Within GGA-PBEsol, Ru2CoAl3 [P4/mmm] is found to have a theoretical bandgap of 0.0 eV.
Within rVV10, C8H26Al2N4 [P-1] (at 4.5 GPa) is found to have a volume of 7 Å^3/atom.
Sr2GaP2O8F2 [P21/c] was studied in r²SCAN, where its volume equals 13 Å^3/atom.
Within vdW-DF3-opt1, Co6GaAl5 [Cmmm] is found to have an electronic DOS in a window of about ±0.4 eV centered on the Fermi energy of 0.520 states/eV per atom.
C6Cl6 [P21/c] was studied in HSE06+D3, where its mean radius of the first coordination shell around the chlorine site equals 1.698 Å.
VHfCN [R3m] was studied in PET-OMAD-S (machine-learned potential), where its volume equals 10 Å^3/atom.
Within HSEsol, Ti2SnSi3C6 [P1] (remark: doubtful: this method may have relaxed the cell to another structure than the given one) is found to have a theoretical bandgap of 0.7 eV.
Ta3NbW2Ag2 [Pmm2] (at 6 GPa) was studied in HSE06, where its volume equals 17 Å^3/atom.